Ir2 Pt1 Ru1 Si8 (No. 25) / PBEsol (remark: doubtful: it includes the strain energy of another functional's geometry) / enthalpy of formation: -0.5 eV per atom
Nb1 S4 V1 (No. 119) / PBE (remark: doubtful: it includes the strain energy of another functional's geometry) / enthalpy of formation: -0.7 eV per atom
InTl3C3 (P-6m2) / PBEsol / enthalpy of formation: 1.5 eV per atom
SnGe7 (P3m1) / PBE / enthalpy of formation: 0.0 eV per atom
Al2 As2 P1 Sb1 (No. 8) / PBEsol / enthalpy of formation: -0.1 eV per atom
Tm2V3Mn2Ga12 (R-3m) / PBE / enthalpy of formation: -0.2 eV per atom
Hf1 O9 Pb3 Ti2 (No. 35) / PBE (remark: doubtful: it includes the strain energy of another functional's geometry) / enthalpy of formation: -2.4 eV per atom
GeSi4C5 (R3m) / PET-OMAD-S (machine-learned potential) / enthalpy of formation: 0.5 eV per atom
CdMgS2 (P3m1) / PET-MAD-S 1.6 (machine-learned potential) / enthalpy of formation: -1.2 eV per atom
In1 O6 Sc3 (No. 148) / r²SCAN+D3(BJ)-ATM / enthalpy of formation: -3.4 eV per atom
N2 V1 W1 (No. 187) / LDA (remark: doubtful: it includes the strain energy of another functional's geometry) / enthalpy of formation: -1.4 eV per atom
Al1 Ga2 N5 Sc2 (No. 12) / r2SCAN / enthalpy of formation: -1.2 eV per atom
fluorite hafnium(IV) oxide / LDA (remark: doubtful: it includes the strain energy of another functional's geometry) / enthalpy of formation: -3.8 eV per atom; vs experiment: HfO2 (phase not stated): formation enthalpy -271.5 kcal/mol (298 K)
O8 Ti3 V1 (No. 12) / LAK (remark: doubtful: it includes the strain energy of another functional's geometry) / enthalpy of formation: -3.2 eV per atom
tantalum digermanide (TaGe2) (No. 139) / PET-OMAD-S (machine-learned potential) / enthalpy of formation: -0.2 eV per atom
Ca1 Mo1 O6 Pb2 (No. 225) / r2SCAN / enthalpy of formation: -2.0 eV per atom